With DFT (r2SCAN), we obtain for Bi on Hf's site in monoclinic HfO2 (P21/c) (net spin 0 μB at charge +1 and 1 μB at charge 0) (remark: one charge is never the lowest (negative U); the host also self-traps holes; such energies were too low in their lab check) a vertical photoluminescence energy for hole capture at charge 0 of 0.47 eV and a vertical photoionization energy for hole emission from charge state +1 of 2.40 eV.
With harmonic transition-state theory on r2SCAN+rVV10//rev-vdW-DF2, we obtain for the reaction Ru(dmbd)(CO)2* → Ru(CO)2* + dmbd* on Al-terminated RuAl(100) (dmbd: 2,3-dimethylbutadiene) (remark: the same calculation in rev-vdW-DF2 missed its lab check on barriers; the saddle is mainly another motion than the bond's breaking) a log10 of the forward rate coefficient in s⁻¹ at 200 °C of 2.9, a log10 of the forward rate coefficient in s⁻¹ at 300 °C of 4.5, a log10 of the forward rate coefficient in s⁻¹ at 400 °C of 5.7 and a log10 of the reverse reaction rate per site in s⁻¹ at unit coverages and 300 °C of 0.1.
Calculations on the S_O–H_i complex in monoclinic Ga2O3 (charge +1, at a 3-fold site of O, C1 symmetry, atom: the defect's H, with 1 O as neighbours) with DFT (r2SCAN) (remark: the structure may be metastable in r2SCAN) yield a H···A distance (A = nearest acceptor faced by O–H, here O) of 2.44 angstrom, an O···O separation in the O–H···O contact with the nearest acceptor that the bond faces of 3.12 angstrom and an O–H···O bond angle for the closest acceptor that O–H points towards of 126 deg.
With B3LYP-D4/C-PCM, we obtain for the aqueous oxidation of the Si-H bond of Si(SiH3)2F-H (a cluster model of silicon) by H2O2 with HF (3 further explicit waters, etchant at 1 mol/L, its parts already together, one-step oxidation) (remark: this method missed its lab check) a G(top) − G(bottom) at 25 °C for the two points that set the ωB97M-V barrier of 89.4 kJ mol⁻¹.
Calculations on the initial uptake of HfCl4 after the inhibitor (dimethylamino)dimethyl(octyl)silane (100 Pa; a full layer wherever it stays) on bare W(110) versus amorphous Si3N4 with 4.3 NH2 and 4.3 NH per nm² (precursor at 10 Pa) with transition-state theory on optB88-vdW//r2SCAN+rVV10 (no better than guessing on published processes) (remark: r2SCAN+rVV10 missed its lab check on sticking probabilities; first steps on ideal surfaces, not a film's selectivity; one patch of a glass that a learned potential made; the slab has a lower form; this approach missed its lab check on selectivity; uptake on Si3N4 may be too high; uptake on W(110) is rough) yield an orders of magnitude by which uptake on W(110) is faster than on Si3N4 at 150 °C of -4.4 and an orders of magnitude by which uptake on W(110) is faster than on Si3N4 at 250 °C of -5.3.
Calculations on the reaction [CHO2]* + Hf(NMe2)4 → NMe2* + [CHO2]Hf(NMe2)3 (Hf(NMe2)4 = tetrakis(dimethylamido)hafnium) at a full inhibitor layer of HCOOH (bound by HCOOH + OH* → CHO2* + H2O; 4.1 per nm²) on non-crystalline SiO2 with 4.1 surface OH groups per square nanometer (1.45 nm² cell) with optB88-vdW//r2SCAN+rVV10 (remark: not checked against measurements; one patch of a glass that a learned potential made; the slab has a lower form) yield an E(adsorbed products) − E(separated reactants) of -1.96 eV and a ΔE, separated reactants → separated products of -1.09 eV.
Calculations on an O atom (neighbours Ga at 1.88 Å (which has 4 O), Zn at 1.98 Å (4 O), Zn at 2.12 Å (3 O), In at 2.29 Å (6 O); 2.55 Å from the defect) at an O vacancy holding two H (charge 0; as two H on metals; the missing O was bonded to 1 In, 1 Ga and 2 Zn; nearest metals Ga at 1.9 Å, Zn at 2.1 Å, Zn at 2.1 Å, In at 2.4 Å and Zn at 3.3 Å) in amorphous In-Ga-Zn oxide (In:Ga:Zn = 2:1:3) with HSE06 on r2SCAN geometries (remark: such values missed their lab check; a learned potential made the glass) yield a ¹⁷O NMR quadrupolar coupling parameter C_Q of 3.57 MHz and an EFG asymmetry parameter η of 0.85.
With r2SCAN+rVV10, we obtain for Pca2₁ HfO2 with 6.25% Al on cation sites, compensated by vacancies on 1.56% of O sites ((111) film at -2% biaxial strain, one quasi-random Hf30Al2O63 cell) (remark: not checked against measurements; the polar phase is strongly distorted) an a lattice parameter of 5.202 angstrom, a lattice constant b of 4.999 angstrom and a c-axis lattice parameter of 5.020 angstrom.